Computed values

Task: estimate the r2SCAN+rVV10 result for the reaction Si-C + HBr → Si-Br + H-C of one molecule with one Si-C bond in hydrogenated amorphous silicon carbonitride (SiCN:H) with 39% H (modelled as Si36N22C28H54) (at one 1.91 Å bond picked as typical, with the attacked Si bonded to 1 N and 3 C, and the leaving C to 4 Si at angles of 99°, 102° and 108° to the bond, in the product) (remark: the glass is a bond-switching model; the molecule splits at another bond first).
Answer: atoms-in-molecules (AIM) charge on the Si undergoing attack 2.75 e, Bader charge of the leaving carbon -2.09 e, net atomic charge of the molecule's Br from Bader analysis -0.68 e and transferred-H Bader charge 0.00 e

Task: estimate the r2SCAN+rVV10 result for the reaction Si-CH3 + H2 → Si-H + CH4 of one molecule with one Si-CH3 bond in organosilicate glass (SiCOH) with two methyl groups to three Si (modelled as Si27C18O45H54) (at one 1.83 Å bond picked as typical, with the attacked Si bonded to 3 O and 1 C, and the leaving C to 3 H and 1 Si at angles of 109°, 111° and 112° to the bond, before the molecule comes) (remark: the glass is a bond-switching model).
Answer: atoms-in-molecules (AIM) charge on the Si undergoing attack 3.16 e and Bader charge of the leaving carbon -0.78 e

Task: estimate the r2SCAN+rVV10 result for the reaction Si-O + NH3 → Si-NH2 + H-O of one molecule with one Si-O bond in non-crystalline SiO2 with 1 mol of OH per 6 mol of Si (simulation cell Si36O75H6) (at one 1.64 Å bond picked for a low transition state, with the attacked Si bonded to 4 O, and the leaving O to 2 Si at an angle of 120° to the bond, at the transition state) (remark: the glass is a bond-switching model).
Answer: atoms-in-molecules (AIM) charge on the Si undergoing attack 3.23 e, Bader charge of the leaving oxygen -1.55 e, net atomic charge of the molecule's N from Bader analysis -1.55 e and transferred-H Bader charge 0.58 e

Q: What does r2SCAN+rVV10 give for the reaction Si-N + HF → Si-F + H-N of one molecule with one Si-N bond in amorphous SiN:H containing 20 at.% hydrogen (modeled as Si44N62H26) (at one 1.79 Å bond picked for a low transition state, with the attacked Si bonded to 1 H and 3 N, and the leaving N to 1 H and 2 Si at angles of 109° and 136° to the bond, before the molecule comes) (remark: the glass is a bond-switching model)?
A: The atoms-in-molecules (AIM) charge on the Si undergoing attack is 3.00 e and the Bader charge of the leaving nitrogen is -1.95 e.